Simulation summary

When the (100) surface of TiSiO4 (Cmmm) (12.6 Å film) is calculated with PET-OMat-S (machine-learned potential), the surface energy is 0.61 J/m². When Lu2TaNbO8 (P2) is calculated with GGA-PBE, the mean electron effective mass is 3.86 electron masses.